Crystal & Symmetry & Method & Result \\
\hline
ordered Al0.5Ga1.5O3 & Cm & DFT-PBE & calculated density 5.162 g/cc; avg. NN distance r_NN 1.852 Å; mean bond length at the Al site for 4-fold coordination 1.803 Å \\
GaAl3Sb2As2 & Amm2 & DFT-r2SCAN & calculated density 4.343 g/cc; avg. NN distance r_NN 2.533 Å; lattice parameter a 4.187 Å; cell parameter along the b axis 8.378 Å; unit-cell edge length c 11.86 Å; mean bond length at the As site for 4-fold coordination 2.503 Å \\
ordered LiGaTe1.5Se0.5 & Fmm2 & DFT-PBEsol & calculated density 4.657 g/cc; avg. NN distance r_NN 2.534 Å; lattice parameter a 8.222 Å; cell parameter along the b axis 8.398 Å; unit-cell edge length c 12.71 Å; mean bond length at the Se site for 4-fold coordination 2.479 Å \\
RhPt3 & Pm-3m & DFT-PBEsol & calculated density 19.52 g/cc; avg. NN distance r_NN 2.745 Å; lattice parameter a 3.883 Å; mean bond length at the Pt site for 12-fold coordination 2.745 Å; mean bond length at the Rh site for 12-fold coordination 2.745 Å \\
ordered BaSe0.25S1.75 & P1 & DFT (LDA) & calculated density 4.254 g/cc; avg. NN distance r_NN 2.460 Å; lattice parameter a 4.658 Å; cell parameter along the b axis 8.922 Å; unit-cell edge length c 9.049 Å; average nearest-neighbor distance for selenium atoms 2.267 Å \\
Mg2CdO3 & P2_1/m & DFT-PBEsol & calculated density 5.456 g/cc; avg. NN distance r_NN 2.132 Å; lattice parameter a 5.411 Å; cell parameter along the b axis 3.087 Å; unit-cell edge length c 7.616 Å; conventional unit-cell parameter β 90.39 ° \\
K3AuSi4 & Pmmn & DFT-r2SCAN & calculated density 3.035 g/cc; avg. NN distance r_NN 2.759 Å; lattice parameter a 6.690 Å; cell parameter along the b axis 11.82 Å; unit-cell edge length c 5.900 Å; mean bond length at the Si site for 4-fold coordination 2.464 Å \\
HfZr2TiSO7 & C2 & DFT-PBEsol & calculated density 5.245 g/cc; avg. NN distance r_NN 2.033 Å; lattice parameter a 5.832 Å; cell parameter along the b axis 10.34 Å; unit-cell edge length c 5.840 Å; conventional unit-cell parameter β 96.38 ° \\
ordered GaSb0.75As0.25 & P-43m & DFT-PBEsol & calculated density 5.518 g/cc; avg. NN distance r_NN 2.554 Å; lattice parameter a 6.004 Å; mean bond length at the As site for 4-fold coordination 2.506 Å; mean bond length at the Sb site for 4-fold coordination 2.632 Å \\
In2Ga3AlSbAs5 & Cm & DFT-PBEsol & calculated density 5.238 g/cc; avg. NN distance r_NN 2.507 Å; lattice parameter a 15.47 Å; cell parameter along the b axis 4.140 Å; unit-cell edge length c 9.917 Å; conventional unit-cell parameter β 106.1 ° \\
IrRhPt2O8 & Pmmm & DFT-PBE & calculated density 10.19 g/cc; avg. NN distance r_NN 1.986 Å; lattice parameter a 3.191 Å; cell parameter along the b axis 6.441 Å; unit-cell edge length c 6.451 Å; mean bond length at the Rh site for 6-fold coordination 2.015 Å \\
Sc2AlBiO6 & R3 & DFT-PBEsol & calculated density 6.093 g/cc; avg. NN distance r_NN 2.004 Å; lattice parameter a 5.345 Å; unit-cell edge length c 13.94 Å; mean bond length at the Sc site for 6-fold coordination 2.124 Å; mean bond length at the Al site for 6-fold coordination 1.939 Å \\